Calculated properties

| Crystal | Space group | System | Theory | Remark | Result |
|---|---|---|---|---|---|
| Cs2K4I5Br | Amm2 | - | r2SCAN | - | harmonic mean of the directional hole effective masses 1.276 m0; energy of mixing ΔE_mix (reference states: CsK2Br3 and CsK2I3, both in space group I4/mmm) 9.989 meV atom⁻¹ |
| AgNi8Y3 | Cm, No. 8 | neutral Ni vacancy (site 3 of 4), pure-element reservoirs, 36-atom supercell | HSE06 | doubtful: it includes the strain energy of another functional's geometry | ΔEf 1.57 eV |
| Pt4NiCo3Fe4 | Imm2, No. 44 | - | MACE-MPA-0 (machine-learned potential) | - | bulk modulus B0 211 GPa |
| Pt2ZrMg3(110) slab | Pmc21, No. 26 | 3.7-Å-thick slab | PET-OMat-S (machine-learned potential) | - | surface energy σ 1.21 J/m2 |
| HfZrTi2S4Se4 | C2/m | - | HSE06+D3(BJ) | - | V/N 20.8 A^3/atom |
| W2TaZrC4(100) slab | P21/m, No. 11 | 11.9-Å-thick slab | BEEF-vdW | - | vacuum work function 4.97 eV |
| scheelite WSrO4 | I41/a, No. 88 | W-site Mn, substituted fraction x = 1/8 | r2SCAN | - | net μ_spin per cell 1 μ_B; max. atomic spin moment ms 0.818 μ_B |
| Cr3Ti3HfN7 | R3m, No. 160 | Ti-site Pb (site 1 of 3), x_Pb = 11.1% | r2SCAN | doubtful | DOS within ~0.4 eV of EF 0.271 states/eV per atom; spin polarization near EF -30.78 % |
| Mg3ZrCu8 | P3m1 | Co substituting for Cu (site 1 of 4), 1 in 24 | r2SCAN | - | DOS within ~0.4 eV of EF 0.434 states/eV per atom; spin polarization near EF -4.18 %; net μ_spin per cell 1.833 μ_B; max. atomic spin moment ms 1.819 μ_B |
| K2PdF3Cl | Amm2 | neutral Cl-on-Pd antisite, 28-atom cell, from the pure elements | SevenNet-l3i5 (machine-learned potential) | - | ΔEf 1.81 eV |
| AlGaSc2N4 | I-4, No. 82 | - | r2SCAN | - | a-axis lattice constant 4.691 Å; c-axis length 9.151 Å |
| Sc2HfRu3 | P4/mmm | neutral H interstitial, 24-atom cell | r2SCAN | - | DOS within ~0.4 eV of EF 0.548 states/eV per atom |
| LaCuAlSi2 | I-4m2 | (100) surface, 4.1 Å film | HSE06 | - | theoretical bandgap energy 0.00 eV |
| VZrO4 | P2/c, No. 13 | neutral Zr vacancy, 24-atom simulation cell | HSE06 | - | theoretical width of the largest electronic gap close to EF 3.524 eV; theoretical HOMO-LUMO energy gap ΔEHL 3.524 eV; net μ_spin per cell 0.000 μ_B; max. atomic spin moment ms 0.000 μ_B |
| GaIrBa2N | P4/mmm, No. 123 | - | PBEsol | - | bulk modulus B0 66 GPa |
| NiFe7 | P4/mmm, No. 123 | - | PBEsol | doubtful | DOS within ~0.4 eV of EF 1.323 states/eV per atom; spin polarization near EF 9.07 %; max. atomic spin moment ms 1.777 μ_B |